Calculated properties

When SnPt₂S₆ (No. 164) is calculated with r2SCAN+rVV10, the lowest zone-center optical phonon frequency (negative if imaginary) is 24.44 cm⁻¹.